Calculated properties

PBE0-D3(BJ)//ωB97X-D3(BJ) predicts that the gas-phase dissociative electron attachment e⁻ + MgCp2(OH2) → MgCp(OH2)⁻ (as loosely held pieces) + Cp (remark: not checked against measurements) has a thermochemical threshold energy at 0 K of 2.31 eV.
r2SCAN gives an O atom (bonded to 2 Ga and 1 Zn; 3.23 Å from the defect) at interstitial H (charge +1; as a hydroxyl; nearest metals Zn at 2.4 Å, Ga at 2.5 Å, Ga at 2.8 Å, Ga at 2.8 Å and Ga at 2.9 Å) in gallium zinc oxide (amorphous, 2 Ga per 1 Zn) (remark: such values missed their lab check; a learned potential made the glass; includes a lasting rearrangement of the glass) a quadrupole coupling C_Q of ¹⁷O of 5.00 MHz and a field-gradient asymmetry η of 0.61.
r²SCAN+rVV10 gives tetragonal (P42/nmc) Hf0.5Zr0.5O2 with Ga on 3.12% of the cation sites, Sc on 3.12% of the cation sites and compensating vacancies on 1.56% of the O sites (stress-free, one quasi-random Hf15Zr15GaScO63 cell) (remark: the tetragonal cell is distorted, and is tetragonal only on average) a density of 8.080 g/cm³ and an effective polar phonon frequency of 221 cm-1.
HSE06 on r²SCAN geometries gives a Zn atom (bonded to 4 O at 1.93 to 2.07 Å) in indium zinc oxide (amorphous, 2 In per 1 Zn) (defect-free, quenched sample 3) (remark: such values missed their lab check; a learned potential made the glass) a quadrupole coupling C_Q of ⁶⁷Zn of 26.7 MHz.
harmonic transition-state theory on RPBE//rev-vdW-DF2 predicts that the reaction MoCp(CO)2(NO)* → MoCp(CO)2* + NO* on Mo(110) precovered with 4.6 NH per nm² (1.75 nm² cell) (remark: an adsorbed state may be short-lived; the saddle has no imaginary mode on a rigid slab; a lower path, on which other bonds change too, may exist; may be too fast, as any rise to the separated fragments isn't counted) has a log10 of the forward rate constant in s⁻¹ (200 °C) of 3.6, a log10 of the forward rate constant in s⁻¹ (300 °C) of 5.2 and a log10 of the forward rate constant in s⁻¹ (400 °C) of 6.3.
ωB97X-D3(BJ) predicts that gaseous PtMe3(NH2)⁻ (doublet, anion of: amidotrimethylplatinum) has a largest C-Pt-N angle of 166 degrees.
r²SCAN+rVV10//rev-vdW-DF2 predicts that the reaction Hf(CH3O)(CH3)* → Hf(CH3O)* + CH3* on Si-terminated HfSi(210) (axes b < c < a) (remark: the same calculation in rev-vdW-DF2 missed its lab check) has an activation barrier from the adsorbed reactant of 1.69 eV.
RPBE//r²SCAN+rVV10 predicts that a neutral S atom on Si's site in Cl-covered Si(110) (1.25 nm² cell) (remark: r2SCAN+rVV10 missed its lab check; includes a rearrangement of the surface; includes the strain of a crowded layer) has a segregation energy from the sixth atomic layer to the second atomic layer (negative if favourable) of -0.31 eV, a segregation energy from the sixth atomic layer to the fourth atomic layer (negative if favourable) of -0.04 eV and a segregation energy from the sixth atomic layer to the top atomic layer, with that site's Cl gone to the gas as ½ Cl2 (negative if favourable) of -0.87 eV.
TASK predicts that an O vacancy with added H near the interface of SiO2 on the polar faces of 4H-SiC (model 3) (0.8 Å into the amorphous SiO2 from interface 1, the Si face, (0001), of 4H-SiC against SiO2) (remark: one site in one model; one charge is only metastable; the passivant doesn't stay bonded at the defect; the same calculation in HSE06 missed its lab check) has a transition level above valence band of 4H-SiC (+3/+2) of -0.96 eV, a transition level above valence band of 4H-SiC (+3/+1) of -1.40 eV and a transition level above valence band of 4H-SiC (+2/+1) of -1.84 eV.
PBEsol on HSE06 geometries gives a defect pair of a N atom occupying an As lattice site and a S atom occupying an As lattice site (NAs–SAs) in zinc-blende gallium(III) arsenide (charge 0, spin 1/2, about Cs symmetry, nucleus: Ga with 1 N at 2.05 Å and 3 As at 2.48 to 2.51 Å, 3.38 Å from the atom with the most spin) (remark: this charge is never the stable one; probably depends on the cell's size; the isotropic part lacks core polarization) an isotropic ⁶⁹Ga hyperfine coupling a of 288 MHz and an axial ⁶⁹Ga hyperfine coupling b (A∥ = a + 2b) of 4.44 MHz.
optB88-vdW//rev-vdW-DF2 gives Co(CO)4 adsorbed on Si-terminated CoSi2(111) precovered with 8.1 Cl per nm² (1.12 nm² cell) (remark: the same calculation in rev-vdW-DF2 missed its lab check on clean surfaces; the surface itself rearranges; it binds differently on the clean surface) a change in adsorption energy from the clean surface (positive if weaker) of 1.32 eV.
HSE06 on r²SCAN geometries gives an extra Rh atom in amorphous ZrSiO4 (Fermi level at mid-gap) (remark: not checked against measurements; a learned potential made the glass) a most stable charge state of 1 e.
PBEsol gives the band of the antisymmetric deformation of SiH3 bonded to O (2 modes per cell) at the reacting site after the step O-H* + SiH3(NiPr2) → O-SiH3* + HNiPr2 on α-cristobalite SiO2(101) with 4.9 single silanols per nm² (1.6 nm² cell) (remark: not checked against measurements; another conformer than in r2SCAN+rVV10; the product may have lower forms) an infrared intensity (per cell, field normal to the surface) of 76 km/mol.
r²SCAN on r²SCAN+rVV10 geometries gives a surface Zr atom (bonded to 4 O, and to Cl of the adsorbate; 0.5 Å below the adsorbate-free surface's top heavy atom) beside reacted MoO2Cl2 (split into ClMoO2 (on O and Zr) and Cl (on Zr)) on clean m-ZrO2(001) (coverage 0.93 per nm²) (remark: the surface is metastable, as it has a lower form; other products may be lower) a Bader charge of Zr (ground state) of 2.58 e and a Bader charge of Zr (with the core hole, counting its charge) of 2.61 e.
HSE06 on r²SCAN geometries gives a Zn atom (bonded to 4 O at 1.94 to 2.09 Å) in amorphous InGaZnO4 quenched at 3 K/ps (defect-free, quenched sample 6) (remark: such values missed their lab check; a learned potential made the glass; the sign means little, as η is near 1) a quadrupole coupling C_Q of ⁶⁷Zn of -12.5 MHz.
r²SCAN+rVV10 predicts that Ga-La co-doped wurtzite AlN with 8.33% Ga and 8.33% La on the cation sites (stress-free, one quasi-random Al40Ga4La4N48 cell, lowest unconstrained path found for polarization reversal in 48 formula units) (remark: not checked against measurements) has a switching barrier of 68.1 meV per formula unit.
rev-vdW-DF2 gives the elementary step cyclo[CH(O)CHCHCHCH]* + O* -> cyclo[CCHCH(O)CHCH]* + OH* on the Rh(100) surface (remark: not checked against measurements) a reaction energy (each species adsorbed separately) of 0.42 eV.
HSE06 predicts that a defect pair of an O atom occupying a F lattice site and a F interstitial (O(F)–F(i)) in calcium fluoride (CaF2) (space group Fm-3m) (in its lowest form at each charge) (remark: the spin is unsure; not checked against measurements) has a lowest principal value of the elastic dipole (positive if it expands the crystal) (charge 0) of 3.3 eV, a middle principal value of the elastic dipole (positive if it expands the crystal) (charge 0) of 5.7 eV and a highest principal value of the elastic dipole (positive if it expands the crystal) (charge 0) of 5.7 eV.
r²SCAN ΔSCF on r²SCAN+rVV10 geometries predicts that a Cl atom (bonded to Ti of the surface; one of 3 alike) of reacted GaCl3 (split into Ga (on Si) and 3 × Cl (on Ti)) on bare C54-TiSi2(001) (coverage 0.64 per nm²) (remark: its lab check passed, but had no case like this; the thin slab distorts; the surface is metastable, as it has a lower form; other products may be lower) has a core-level Cl 2p3/2 binding energy (from the Fermi level, calibrated to one measured line) of 198.31 eV.
PBEsol predicts that a Ca interstitial defect (Ca(i)) in rutile stannic oxide (in the lowest form on its migration path) (remark: not checked against measurements) has a relaxation volume (charge +2, Fermi level at the valence band top) of 16.1 Å³ and a relaxation volume (charge +2, Fermi level at the conduction band bottom) of 33.2 Å³.
ωB97M-V//ωB97X-D3(BJ) predicts that the gas-phase conversion of MoI4 to Mo(OOH)I3 via protonolysis by H2O2 with release of HI (remark: this method missed its lab check on activation energies) has an activation enthalpy at 298 K (from separated reactants, triplet path) of 22.6 kJ/mol.
HSE06 on r²SCAN geometries predicts that an O atom (neighbours Zn at 1.95 Å (which has 4 O), Zn at 2.00 Å (4 O), In at 2.10 Å (5 O), Zn at 2.45 Å (3 O); 3.34 Å from the defect) at an O vacancy (charge 0; the missing O was bonded to 1 In and 2 Zn; nearest metals Zn at 1.6 Å, Zn at 1.6 Å, In at 1.9 Å, Zn at 3.3 Å and Zn at 3.4 Å) in amorphous In-Zn oxide (In:Zn = 1:2) (remark: such values missed their lab check; a learned potential made the glass) has a quadrupole coupling C_Q of ¹⁷O of -1.40 MHz and a field-gradient asymmetry η of 0.62.
r²SCAN-D4//ωB97X-D3(BJ) gives the gas-phase ion-pair formation e⁻ + TeMe(NHtBu) → TeMe⁻ + NHtBu⁺ (rearranged) + e⁻ (remark: not checked against measurements) a thermochemical threshold energy at 0 K of 5.26 eV.
r²SCAN+rVV10 with HSE06 band edges gives an I atom occupying a S lattice site (IS) in greenockite (cadmium sulphide) (in the growth that favours it most, with chemical potentials relative to the elements of -1.06 eV for I and -1.57 eV for S) (remark: not converged with the cell's size; not checked against measurements) a formation energy with Fermi level at valence band top (charge +1) of -1.34 eV and a formation energy with Fermi level in mid gap of -0.23 eV.